Crystal; System; Functional; Remark; O–H bond length [angstrom]; O–C bond length [angstrom]; H-to-acceptor separation in the H bond donated to oxygen [angstrom]; Vertical distance above the highest heavy atom of the adsorbate-free surface [angstrom]
amorphous SiO2 with 4.1 Si-CH3 per nm²; "O atom (in C5H2F6O2; bonded to H and C; donating an H bond to O) of reacted hexafluoroacetylacetone (enol) (turned into C6H5F6O2 (with CH3 from the slab, on Si)), coverage 0.69 per nm²"; r2SCAN+rVV10; "one small patch, and a learned potential made the glass; other products may be lower"; 0.97; 1.34; 1.99; -2.2